OTi₃ (Cmmm) by r2SCAN -> theoretical density 4.96 g/cm3, energy relative to the most stable decomposition products -22 meV/atom, cohesive energy 5.75 eV/atom, DOS at the Fermi level 0.51 per eV per atom
NaMnCrF6 (R3) by PBE -> theoretical density 3.27 g/cm3, energy relative to the most stable decomposition products 28 meV/atom, cohesive energy 4.37 eV/atom; vs measured: NaMnCrF6 (P321): density 3.52 g/cm³ (single crystal)
scheelite-type AsLaO₄ by r2SCAN -> theoretical density 5.77 g/cm3, energy relative to the most stable decomposition products 8 meV/atom, cohesive energy 5.63 eV/atom
HgIn₂S₃Se (P1) by r2SCAN+rVV10 -> theoretical density 5.47 g/cm3, energy relative to the most stable decomposition products 44 meV/atom, cohesive energy 3.16 eV/atom
Bi₂GdIO₄ (P4/mmm) by r2SCAN -> theoretical density 8.46 g/cm3, energy relative to the most stable decomposition products -67 meV/atom, cohesive energy 4.71 eV/atom
La₂Pt₂Sn (Cmmm) by r2SCAN -> theoretical density 10.35 g/cm3, energy relative to the most stable decomposition products 31 meV/atom, cohesive energy 5.67 eV/atom, DOS at the Fermi level 0.54 per eV per atom
AgC₂FeO₆ (R-3) by r2SCAN -> theoretical density 4.37 g/cm3, energy relative to the most stable decomposition products -15 meV/atom, cohesive energy 5.29 eV/atom
I₂Pt (Im-3m) by r2SCAN+rVV10 -> theoretical density 6.86 g/cm3, cohesive energy 3.06 eV/atom; vs measured: I2Pt (P21/c): density 7.65 g/cm³; I2Pt (phase not stated): cohesive energy 2.87 eV per atom (heats of formation)
N₂NbNi (C2/m) by r2SCAN+rVV10 -> theoretical density 6.16 g/cm3, cohesive energy 5.89 eV/atom, DOS at the Fermi level 0.074 per eV per atom
Li2CdSiO4 (Pmn21) by r2SCAN -> theoretical density 4.15 g/cm3, energy relative to the most stable decomposition products -26 meV/atom, cohesive energy 4.92 eV/atom
FeLi₂O₃ (C2) by r2SCAN+U -> theoretical density 3.81 g/cm3, energy relative to the most stable decomposition products 0 meV/atom
Co₂O₄V (I4₁/amd) by r2SCAN+U -> theoretical density 5.26 g/cm3, energy relative to the most stable decomposition products 46 meV/atom
As₂LiRh₄ (R-3m) by r2SCAN+rVV10 -> theoretical density 9.86 g/cm3, energy relative to the most stable decomposition products -13 meV/atom, cohesive energy 4.99 eV/atom, DOS at the Fermi level 0.21 per eV per atom
FeNi₄Y (P-6m2) by r2SCAN -> theoretical density 7.69 g/cm3, energy relative to the most stable decomposition products 56 meV/atom, cohesive energy 4.79 eV/atom, DOS at the Fermi level 0.72 per eV per atom
Mn2GeO4 (I-42m) by r2SCAN+U -> theoretical density 4.03 g/cm3; vs measured: Mn2GeO4 (δ, Sr2PbO4 type, Pbam): density 5.68 g/cm³ (X-ray density)
Bi₇S₃Te₄ (R3m) by r2SCAN -> theoretical density 7.53 g/cm3, energy relative to the most stable decomposition products 45 meV/atom, cohesive energy 2.67 eV/atom, DOS at the Fermi level 0.21 per eV per atom